crystal	system	functional	shortest nonbonded I···H distance between adsorbate I and surface H [Å]	largest-magnitude change in I-C bond length on adsorption (signed) [Å]	largest C-C bond length change upon adsorption [Å]	largest-magnitude change in C-H bond length on adsorption (signed) [Å]
EtI adsorbed on diamond(100)-(2×1), with one H on each dimer atom	adsorbed without dissociation, 0.99/nm²	r2SCAN+rVV10	3.19	0.004	-0.001	0.001